Computed values

cubic ZrPbO₃ (space group #221) by GGA-PBE -> E_f -2.44 eV/atom